r²SCAN predicts that NiSe (nickel selenide) (space group #131) has a lowest q = 0 optical phonon frequency ν_opt (minus sign if imaginary) of 130.6 cm^-1. r²SCAN+rVV10 gives Sn3GeTe8 (space group #10) (remark: doubtful: it includes the strain energy of another functional's geometry) an enthalpy of formation of -0.1 eV atom⁻¹. PBEsol predicts that PbTa3 (space group #223) has an enthalpy of formation of 0.2 eV atom⁻¹. PBE0@PBE gives zinc-blende silicon carbide a calculated direct gap Eg,dir of 6.381 eV. In the lab, SiC (F-43m) shows a smallest direct gap of 6.0 eV (3C, 298 K). LAK gives Ta3Si3C4Ge2 (space group P3m1) (at 20 GPa) a density of states within about 0.4 eV of the Fermi energy of 0.323 states/eV per atom. PBEsol predicts that Al2GaIn2P5 (space group #160) has a V/N of 22 Å³ per atom. Stillinger-Weber (force field) gives 10H-zinc sulfide (ε_[0001] = +2.4%, uniaxial) an E_strained − E_unstrained of 2.223 meV atom⁻¹ and a uniaxial stress σ (positive in tension) of 1.513 GPa. HSE06@PBE gives GeSi3O8 (space group P-4) (+1% uniaxial strain along [100]) a calculated direct gap Eg,dir of 7.084 eV.